amorphous In2O3, O atom (bonded to 4 In; 3.14 Å from the defect) at an O vacancy holding two H (charge 0; as two H on metals; the missing O was bonded to 4 In; nearest metals In at 2.1 Å, In at 2.2 Å, In at 2.4 Å, In at 2.9 Å and In at 3.9 Å) by HSE06 on r²SCAN geometries (remark: such values missed their lab check; a learned potential made the glass) → quadrupole coupling C_Q of ¹⁷O 3.47 MHz
amorphous In-Ga-Zn-O (In:Ga:Zn = 1:1:4), O atom (bonded to 1 In, 1 Ga and 1 Zn; to 1 In, 1 Ga and 2 Zn without the defect; 3.19 Å from the defect) at an O vacancy with one H 3.0 Å away (charge -1; as H on metal; the missing O was bonded to 1 In and 2 Zn; the metals nearest to the vacant site are In at 1.5 Å, Zn at 1.7 Å, Zn at 2.6 Å, Ga at 3.1 Å and Zn at 3.1 Å) by DFT-r2SCAN (remark: such values missed their lab check; a learned potential made the glass; metals trap two of the electrons, and in HSE06 such forms are almost never as stable as charge +1) → quadrupole coupling C_Q of ¹⁷O 3.56 MHz, field-gradient asymmetry η 0.84
amorphous Ga-Zn mixed oxide with a molar Ga-to-Zn ratio of 1:1, O atom (bonded to 1 Ga and 2 Zn; 3.21 Å from the defect) at an O vacancy holding one H (charge -1; as H on metal; the missing O was bonded to 1 Ga and 3 Zn; nearest metals Ga at 1.8 Å, Zn at 2.6 Å, Zn at 2.6 Å, Zn at 2.7 Å and Ga at 2.8 Å) by HSE06 on r²SCAN geometries (remark: such values missed their lab check; a learned potential made the glass; metals trap two of the electrons; includes a lasting rearrangement of the glass) → quadrupole coupling C_Q of ¹⁷O 5.65 MHz
amorphous In-Zn mixed oxide with a molar In-to-Zn ratio of 1:5, O atom (bonded to 4 Zn; 3.35 Å from the defect) at an O vacancy (charge +2; the missing O was bonded to 1 In and 3 Zn; nearest metals Zn at 2.4 Å, Zn at 2.5 Å, Zn at 2.7 Å, Zn at 3.1 Å and In at 3.1 Å) by HSE06 on r²SCAN geometries (remark: such values missed their lab check; a learned potential made the glass; includes a lasting rearrangement of the glass) → quadrupole coupling C_Q of ¹⁷O 2.40 MHz
amorphous Ga-Zn oxide (Ga:Zn = 1:5), O atom (bonded to 4 Zn at 1.94 to 2.06 Å) (the higher in coupling of 2 such), defect-free, quenched sample 4 by DFT-r2SCAN (remark: such values missed their lab check; a learned potential made the glass) → quadrupole coupling C_Q of ¹⁷O 3.11 MHz, field-gradient asymmetry η 0.10
amorphous InGaZnO4 of low density (5.24 g/cm³), O atom (bonded to 2 In and 1 Zn; 3.13 Å from the defect) at an O vacancy with one H 4.2 Å away (charge -1; as H on metal; the missing O was bonded to 2 In and 1 Zn; the metals nearest to the vacant site are In at 1.6 Å, In at 1.8 Å, Zn at 2.2 Å, Zn at 2.6 Å and In at 3.4 Å) by DFT-r2SCAN (remark: such values missed their lab check; a learned potential made the glass; metals trap two of the electrons, and in HSE06 such forms are almost never as stable as charge +1) → quadrupole coupling C_Q of ¹⁷O 5.58 MHz, field-gradient asymmetry η 0.69
amorphous Ga-Zn mixed oxide with a molar Ga-to-Zn ratio of 5:1, O atom (bonded to 2 Ga and 1 Zn; 3.88 Å from the defect) at interstitial H (charge +1; as a hydroxyl; nearest metals Ga at 2.4 Å, Ga at 2.5 Å, Ga at 2.7 Å, Ga at 3.1 Å and Ga at 3.4 Å) by DFT-r2SCAN (remark: such values missed their lab check; a learned potential made the glass; includes a lasting rearrangement of the glass) → quadrupole coupling C_Q of ¹⁷O 5.89 MHz, field-gradient asymmetry η 0.82
amorphous In-Ga-Zn-O (In:Ga:Zn = 2:1:3), O atom (bonded to 2 In and 2 Zn at 1.94 to 2.24 Å), melt-quench model no. 4, without defects by HSE06 on r²SCAN geometries (remark: such values missed their lab check; a learned potential made the glass) → quadrupole coupling C_Q of ¹⁷O 2.35 MHz
amorphous In-Ga-Zn-O (In:Ga:Zn = 1:1:2), O atom (bonded to 1 In and 3 Zn; 3.11 Å from the defect) at an O vacancy holding two H (charge +2; as one H on metal and a hydroxyl; the missing O was bonded to 1 In, 1 Ga and 2 Zn; nearest metals Zn at 2.0 Å, Zn at 2.0 Å, In at 2.2 Å, Ga at 2.4 Å and Zn at 3.4 Å) by HSE06 on r²SCAN geometries (remark: such values missed their lab check; a learned potential made the glass) → quadrupole coupling C_Q of ¹⁷O 4.35 MHz
amorphous In-Zn mixed oxide with a molar In-to-Zn ratio of 1:2, O atom (bonded to 2 In and 1 Zn; 3.36 Å from the defect) at an O vacancy holding two H (charge 0; as two H on metals; the missing O was bonded to 1 In and 3 Zn; nearest metals Zn at 1.8 Å, In at 1.8 Å, Zn at 2.2 Å, Zn at 2.7 Å and In at 3.2 Å) by LAK on r²SCAN geometries (remark: such values missed their lab check; a learned potential made the glass) → quadrupole coupling C_Q of ¹⁷O 4.55 MHz
amorphous In-Ga-Zn-O (In:Ga:Zn = 2:1:1), O atom (bonded to 3 In and 1 Zn; 3.36 Å from the defect) at interstitial H (charge -1; as H on metal; nearest metals In at 1.8 Å, In at 1.9 Å, Zn at 2.7 Å, Zn at 3.0 Å and In at 3.2 Å) by HSE06 on r²SCAN geometries (remark: such values missed their lab check; a learned potential made the glass; usually not the lowest form at this charge) → quadrupole coupling C_Q of ¹⁷O -3.77 MHz
amorphous In-Ga-Zn oxide (In:Ga:Zn = 1:4:1), O atom (bonded to 2 In and 2 Ga; to 1 In and 2 Ga without the defect; 3.08 Å from the defect) at interstitial H (charge +1; as a hydroxyl; nearest metals Ga at 2.4 Å, In at 2.8 Å, Ga at 2.8 Å, Ga at 3.0 Å and In at 3.1 Å) by HSE06 on r²SCAN geometries (remark: such values missed their lab check; a learned potential made the glass) → quadrupole coupling C_Q of ¹⁷O 2.50 MHz
amorphous In-Ga mixed oxide with a molar In-to-Ga ratio of 1:1, O atom (bonded to 1 In and 2 Ga at 1.83 to 2.16 Å), melt-quench model no. 8, without defects by HSE06 on r²SCAN geometries (remark: such values missed their lab check; a learned potential made the glass) → quadrupole coupling C_Q of ¹⁷O 5.34 MHz
amorphous In-Zn oxide (In:Zn = 1:1), O atom (bonded to 4 In; 2.95 Å from the defect) at an O vacancy holding two H (charge +2; as one H on metal and a hydroxyl; the missing O was bonded to 2 In and 2 Zn; nearest metals Zn at 1.9 Å, In at 2.1 Å, Zn at 2.6 Å, In at 3.0 Å and In at 3.6 Å) by HSE06 on r²SCAN geometries (remark: such values missed their lab check; a learned potential made the glass; the sign means little, as η is near 1) → quadrupole coupling C_Q of ¹⁷O -2.08 MHz
amorphous Ga-Zn oxide (Ga:Zn = 2:1), O atom (bonded to 2 Ga and 1 Zn; 3.20 Å from the defect) at an O vacancy (charge 0; the missing O was bonded to 3 Ga; nearest metals Ga at 1.4 Å, Ga at 2.2 Å, Ga at 2.8 Å, Zn at 3.3 Å and Ga at 3.3 Å) by DFT-r2SCAN (remark: such values missed their lab check; a learned potential made the glass; the sign means little, as η is near 1) → quadrupole coupling C_Q of ¹⁷O 5.44 MHz, field-gradient asymmetry η 0.92
amorphous In-Ga mixed oxide with a molar In-to-Ga ratio of 1:5, O atom (bonded to 1 In and 2 Ga; to 1 In and 3 Ga without the defect; 3.29 Å from the defect) at an O vacancy (charge 0; the missing O was bonded to 3 Ga; nearest metals Ga at 1.9 Å, Ga at 2.2 Å, Ga at 2.4 Å, Ga at 2.6 Å and Ga at 3.9 Å) by DFT-r2SCAN (remark: such values missed their lab check; a learned potential made the glass) → quadrupole coupling C_Q of ¹⁷O 3.68 MHz, field-gradient asymmetry η 0.72